Calculated properties

formula  space group  theory  computed bandgap [eV]
LuAlO3 (LuAP)  R32  PW91  4.33